compound, space group, case, method, remark, result
Mn1 Pd4 Sc5, P4/mmm, -, DFT-PBEsol, -, formation energy -0.7 eV per atom
S3 Se7 Sn3 V2, P3m1, in the V2Pt3S3Se7 lattice, vdW-DF-C09, -, net magnetic moment μ 0.2 μB per atom
Nb2 Re2 S7 Te1, Pm, +1.5% [010] uniaxial strain, MACE-MPA-0+D3(BJ) (machine-learned potential), -, E_strain 1.329 meV per atom; axial stress under uniaxial loading (tensile positive) 1.491 GPa
Al5 Au1 Mo1 Ta1, Pmm2, (100) plane strained biaxially by +0.5%, vdW-DF-cx, -, calculated bandgap energy 0.0 eV
YBrClI, P-1, +1% uniaxial strain along [010], HSE06+D3(BJ), -, calculated direct band gap 3.675 eV; direction-averaged hole mass m_h (harmonic mean) 3.583 m_0
NbS, Fm-3m, -, DFT-HSE06, doubtful: it includes the strain energy of another functional's geometry, E − E(NiAs-type) 559.1 meV per atom
Al6 Cu1 Pt3 Ti2, Cmmm, -, LAK, doubtful: it includes the strain energy of another functional's geometry, formation energy -0.7 eV per atom
Na1 S4 Sn2 Y1, P2/m, -, DFT-HSE06, -, calculated bandgap energy 1.3 eV
S2 Te5 Zn7, R3m, -, Stillinger-Weber (force field), without LO-TO splitting, highest-frequency Γ mode without LO–TO splitting 406 1/cm
p-chloranil (C6Cl4O2), -, (001) plane strained biaxially by +3%, HSE06+D3, -, calculated direct band gap 2.657 eV; E_strain 0.532 meV per atom; average of the two in-plane principal stresses (tension taken as positive) 0.285 GPa
Bi1 Sb1 Se3, P-1, -, MACE-MPA-0 (machine-learned potential), -, cell volume per atom 32 A^3/atom
Ga2 O4 Ta1, Imma, -, DFT-r2SCAN, -, theoretical density 6.502 g/cc; average distance from each atom to its closest neighbor 2.064 angstrom; lattice parameter a 6.067 angstrom; b-axis length 7.182 angstrom; unit-cell parameter c 9.011 angstrom; average nearest-neighbor distance at the 6-coordinate Ta site 2.010 angstrom